According to BEEF-vdW, CdSn3Se4 in P4/mmm has a volume of 27.8 Å³/atom.
At the r2SCANh+SOC level, MgBaSe2O6 in R-3 shows a calculated E_g (direct) of 5.709 eV.
According to r2SCAN, SrIrZn2 in R3m (-1.5% biaxial strain in the (0001) plane) (remark: without LO-TO splitting) has a highest Γ-point phonon frequency of 245 cm⁻¹.
At the TASK level, Ruddlesden-Popper barium orthostannate in I4/mmm (uniaxial [110] strain of -1%) shows a calculated E_g (direct) of 4.602 eV.
According to PBEsol, gamma-magnesium orthosilicate (+3% isotropic strain within the (110) plane) has a softest optical mode frequency at q = 0 (negative if unstable) of 171.8 cm⁻¹, a direction-averaged optical dielectric constant of 3.151 and a static refractive index n(0) averaged over directions of 1.775. Measurements on unstrained Mg2SiO4 (olivine) find a refractive index of 1.651 (at 589 nm, mean index).
According to r2SCAN, AlCo2Ge in P4/mmm has a softest optical mode frequency at q = 0 (negative if unstable) of 167.6 cm⁻¹.
At the B1WC level, InAl3N4 in Amm2 (-2.4% uniaxial strain along [100]) shows a calculated E_g (direct) of 3.021 eV.
At the PBEsol level, SnBaO2 in Pmmn (remark: without LO-TO splitting) shows a highest Γ-point phonon frequency of 650 cm⁻¹.